DFT results

compound; symmetry; method; result
Sc6SnSe3; P21/m; r2SCAN; "electrons per atom (filled shells, Sc 3d) 2.0; band centre from the Fermi level (filled shells, Sc 3d) -1.92 eV; electrons per atom (filled shells, Sn 5s) 1.4; band centre from the Fermi level (filled shells, Sn 5s) -7.84 eV; electrons per atom (filled shells, Sn 5p) 3.4; band centre from the Fermi level (filled shells, Sn 5p) -2.36 eV"
MnGa2Br6; C2/c; r²SCAN+U+rVV10; net magnetic moment 0.00 μB/atom
Cs2EuV4O12; P4/mmm; r2SCAN; "site moments (Eu) 6.49 μB; site moments (V) 0.08 μB"
HfVSi; I4/mmm; r2SCAN; "states at Fermi level with spin-orbit coupling 0.41 per eV per atom; cohesive energy with spin-orbit coupling 5.87 eV/atom"